First-principles data

- C3H9BF3P (No. 11): r²SCAN+rVV10 C-projected mean phonon frequency 687 cm⁻¹, H-projected mean phonon frequency 1607 cm⁻¹, B-projected mean phonon frequency 841 cm⁻¹, P-projected mean phonon frequency 452 cm⁻¹, F-projected mean phonon frequency 322 cm⁻¹